Simulation summary

Compound & Space group & Case & Theory & Remark & ΔE$_{overall}$ per atom removed [eV] \\
\hline
ZrF$_{4}$(100) in the β phase & - & reaction Zr* + 4 F* + TMEDA(g) → Zr vacancy + ZrF4(TMEDA)(g) (TMEDA = tetramethylethylenediamine) at a top Zr atom (originally bonded to 6 F), cell area 1.54 nm² & HSE06-D3(BJ)//r²SCAN+rVV10 & not checked against measurements & 1.27 \\
amorphous HfO$_{2}$ (6.7 F nm⁻²) & - & reaction Hf* + 4 F* + 4 SiCl4(g) → Hf vacancy + HfCl4(g) + 4 SiFCl3(g) at a top Hf atom (originally bonded to 5 F and 1 O), cell area 1.19 nm² & r²SCAN+rVV10 & this method missed its lab check on which materials etch; one patch of a glass that a learned potential made; the surface is metastable, as it has a lower form & 2.90 \\
bulk HfF4 & C2/c & etch reaction HfF4(s) + 4 HI(g) → HfI4(g) + 4 HF(g) & RPBE//r²SCAN+rVV10 & only r2SCAN+rVV10 has a lab check's verdict & 1.96 \\
(100) face of ZnCl$_{2}$ in the δ phase & - & reaction Zn* + 2 Cl* + 2 CH3OH(g) → Zn vacancy + Zn(OCH3)2(g) + 2 HCl(g) at a top Zn atom (originally bonded to 4 Cl), cell area 1.82 nm² & HSE06-D3(BJ)//r²SCAN+rVV10 & r2SCAN+rVV10 missed its lab check on which materials etch & 4.84 \\
GaF3(01-12) at its sixfold site & - & reaction Ga* + 3 F* + 2 Al(CH3)3(g) → Ga vacancy + GaF(CH3)2(g) + 2 AlF(CH3)2(g) at a top Ga atom (originally bonded to 6 F), 2.01 nm² cell & HSE06-D3(BJ)//r²SCAN+rVV10 & r2SCAN+rVV10 missed its lab check on which materials etch & 1.45 \\
α-AlF3(01-12) at its fivefold site & - & reaction Al* + 3 F* + CH3SH(g) → Al vacancy + AlF2(SCH3)(g) + HF(g) at a top Al atom (originally bonded to 5 F), 1.92 nm² cell & r²SCAN+rVV10 & this method missed its lab check on which materials etch & 6.41 \\
fluorinated (10$\bar{1}$0) facet of wurtzite-phase ZnO carrying 11.9 F per square nanometre & - & reaction Zn* + 2 F* + 2 Si(CH3)3(OCH3)(g) → Zn vacancy + Zn(OCH3)2(g) + 2 SiF(CH3)3(g) at a top Zn atom (originally bonded to 4 F and 1 O), cell area 1.34 nm² & RPBE//r²SCAN+rVV10 & r2SCAN+rVV10 missed its lab check on which materials etch; the surface is metastable, as it has a lower form & 1.01 \\
NiO (bulk) & Fm-3m & etch reaction NiO(s) + 2 HCOOH(g) → Ni(HCOO)2(g) + H2O(g) & rev-vdW-DF2//r²SCAN+rVV10 & only r2SCAN+rVV10 has a lab check's verdict; another spin state is close in energy & 1.18 \\
fluorinated α-Al2O3(0001), with 15.3 F per nm² & - & reaction Al* + 3 F* + Ga(NMe2)3(g) → Al vacancy + AlF2(NMe2)(g) + GaF(NMe2)2(g) at a top Al atom (originally bonded to 3 O and 3 F), 1.37 nm² cell & RPBE//r²SCAN+rVV10 & r2SCAN+rVV10 missed its lab check on which materials etch & 2.46 \\
LaF$_{3}$ (bulk) & P-3c1 & etch reaction LaF3(s) + 3 C2H6(g) → La(C2H5)3(g) + 3 HF(g) & ωB97M-V//r²SCAN+rVV10 & only r2SCAN+rVV10 has a lab check's verdict & 13.09 \\
bulk CoCl2 & R-3m & etch reaction CoCl2(s) + TMEDA(g) → CoCl2(TMEDA)(g) (TMEDA = tetramethylethylenediamine) & HSE06-D3(BJ)//r²SCAN+rVV10 & only r2SCAN+rVV10 has a lab check's verdict & 0.06 \\
In$_{2}$O$_{3}$ (bulk) & Ia-3 & etch reaction 1/2 In2O3(s) + 3 HCl(g) + CO(g) → InCl3(CO)(g) + 1.5 H2O(g) & rev-vdW-DF2//r²SCAN+rVV10 & only r2SCAN+rVV10 has a lab check's verdict; the last uptake includes an O atom's return to its site & -0.66 \\
bulk HfF4 & C2/c & etch reaction HfF4(s) + CH3SH(g) → HfF3(SCH3)(g) + HF(g) & rev-vdW-DF2//r²SCAN+rVV10 & only r2SCAN+rVV10 has a lab check's verdict & 2.91 \\
MgF$_{2}$ (bulk) & P42/mnm & etch reaction MgF2(s) + DME(g) → MgF2(DME)(g) (DME = 1,2-dimethoxyethane) & HSE06-D3(BJ)//r²SCAN+rVV10 & only r2SCAN+rVV10 has a lab check's verdict & 2.55 \\
SnF$_{4}$ (bulk) & I4/mmm & etch reaction SnF4(s) + Hacac(g) → SnF3(acac)(g) + HF(g) & RPBE//r²SCAN+rVV10 & only r2SCAN+rVV10 has a lab check's verdict & 0.15 \\
MgCl$_{2}$ (bulk) & R-3m & etch reaction MgCl2(s) + 2 CF3COOH(g) → Mg(CF3COO)2(g) + 2 HCl(g) & rev-vdW-DF2//r²SCAN+rVV10 & only r2SCAN+rVV10 has a lab check's verdict & 1.91 \\